1. SrSbPO6 [No. 149], at the lattice parameters of SrSbAsO6: GGA-PBEsol lowest zone-centre optic mode frequency (negative when imaginary) 112.5 cm⁻¹, average ε_∞ 3.544, direction-averaged n(0) 1.883, optical birefringence (extraordinary minus ordinary) -0.241
2. intermetallic Nb6RuAu [No. 200]: GGA-PBEsol lowest zone-centre optic mode frequency (negative when imaginary) 99.30 cm⁻¹, electron-phonon coupling strength λ 0.423, electronic mean free path at room temperature 3.724 nm
3. magnesium cadmium zinc oxide MgCdZn3O5 [No. 160]: r2SCAN meta-GGA lowest zone-centre optic mode frequency (negative when imaginary) 36.76 cm⁻¹, phonon thermal conductivity κ_ph in the plane normal to c at room temperature 19.82 W/(m·K), isotropic average of the lattice thermal conductivity tensor at room temperature in the absence of isotopic disorder 16.37 W/(m·K)
4. calcium bismuth oxide Ca4Bi6O13 [No. 38], at a pressure of 20 GPa: GGA-PBEsol lowest zone-centre optic mode frequency (negative when imaginary) 57.48 cm⁻¹
5. magnesium zinc lead arsenide MgZnPb2As4 [No. 82]: r2SCAN meta-GGA lowest zone-centre optic mode frequency (negative when imaginary) 48.82 cm⁻¹
6. intermetallic Ta2Au [No. 69]: PET-OMat-S (machine-learned potential) lowest zone-centre optic mode frequency (negative when imaginary) 56.06 cm⁻¹
7. GaBr2I [No. 12]: rev-vdW-DF2 lowest zone-centre optic mode frequency (negative when imaginary) -63.91 cm⁻¹
8. dimolybdenum nitride (Mo2N) [No. 166], at a pressure of 8 GPa: PET-OMat-S (machine-learned potential) lowest zone-centre optic mode frequency (negative when imaginary) 167.3 cm⁻¹